First-principles data

Ta in place of one Si atom 1.9 Å below the Co/Si-terminated CoSi2(110) surface by BEEF-vdW on rescaled rev-vdW-DF2 geometries (remark: the same calculation in rev-vdW-DF2 missed its lab check on pure metals) → ΔE_sub (Ta from Ta(s), Si to Si(s)) 0.32 eV, E_seg (vs. equivalent site 3.8 Å deep, negative when this site is preferred) -0.22 eV